Crystal & System & Theory & Remark & Guest harmonic frequency ω (5th highest mode, fixed sheet) [1/cm] & Guest harmonic frequency ω (6th highest mode, fixed sheet) [1/cm] & Guest harmonic frequency ω (7th highest mode, fixed sheet) [1/cm] & Guest harmonic frequency ω (8th highest mode, fixed sheet) [1/cm] & Imaginary frequency along the reaction coordinate with the sheet fixed [1/cm] \\
\hline
one CO2 molecule on free-standing monolayer h-BN with a triangular nine-atom hole (six B and three N) whose 9 rim atoms each carry one H & at the maximum of the minimum-energy path through the sheet & r2SCAN+rVV10 & within the noise & 95 & 73 & 58 & 5 & 70 \\